compound  symmetry  case  functional  remark  result  lab value
monoclinic USbAsO6  Cm, monoclinic  freestanding sheet, 1 monolayer  r²SCAN+D3(BJ)-ATM  -  cleavage energy 0.5 J/m2  -
L12 Co3Ti  -  Sn incorporated on the Co sublattice, 1 of 24 replaced  DFT-PBEsol  doubtful  net spin moment of the cell 7.265 μB  -
triclinic Pb2Mg2Se3Te(010) surface  P1, triclinic  10.4 Å thick film  DFT (LDA)  doubtful: the cell's symmetry or starting geometry may have kept it from a lower structure  electron affinity 4.1 eV  -
BaCuSi2O6  I4/mmm  neutral H interstitial, 40-atom cell, from the pure elements  DFT-PBEsol  -  formation energy 1.7 eV  -
rhombohedral As2SSe2  R-3m, rhombohedral  neutral As-on-S antisite, 35-atom simulation cell  r²SCAN+D4  doubtful: the cells may differ in a second way, such as a distortion that only some of them made, so their differences needn't come from the stated change  computed widest gap near the Fermi level 0.770 eV  undoped As2SSe2 (amorphous): optical gap = 1.94 eV
VCoGe  F-43m  As substituting for Ge, 1 in 8  BEEF-vdW  doubtful: the moment doesn't fit the electron count, so bands are partly filled on this k-mesh  computed widest gap near the Fermi level 0.624 eV; computed gap between filled and empty levels 0.000 eV  -
monoclinic HfY2CaP4  P2/m, monoclinic  -  PET-OMAD-S (machine-learned potential)  -  volume 21 Å³/atom  -
tetragonal In3TiZr4(100) surface  I4/mmm, tetragonal  4.3 Å thick film  HSE03  -  computed band gap 0.0 eV  -
tetragonal CoTi2(100) surface  I4/mmm, tetragonal  11.8 Å thick film  DFT-PBEsol  -  work function 3.9 eV  -
monoclinic PbGe3O8  P2, monoclinic  -  MACE-MPA-0 (machine-learned potential)  -  volume 11 Å³/atom  -
double perovskite NiMnLa2O6(010) surface  P2_1/c, monoclinic  8.1 Å thick film  HSEsol  -  electron affinity 4.3 eV  -
MAX-phase GaTi2C  -  -  DFT-r2SCAN  -  lattice constant a 3.068 Å; lattice constant c 13.36 Å  a = 3.07, c = 13.52 Å (MAX phase)
tetragonal AlAgLa4(110) surface  P4/mmm, tetragonal  10.9 Å thick film  vdW-DF3-opt2  -  work function 3.4 eV  -
monoclinic CdPbSrO2Cl2  Cm, monoclinic  Se incorporated on the Cl sublattice (next to 2 Cd and 2 Sr), 1 of 8 replaced  DFT-PBEsol  -  net spin moment of the cell 0.966 μB; largest spin moment on one atom 0.285 μB  -
monoclinic AlGaSe3  C2/m, monoclinic  freestanding sheet, 1 monolayer  MACE-MPA-0+D3(BJ) (machine-learned potential)  -  formation energy -0.6 eV/atom  -
orthorhombic-I HfO2(010) surface  Pbca, orthorhombic  5.0 Å thick film  PET-OMAD-S (machine-learned potential)  -  surface energy 1.8 J/m2  -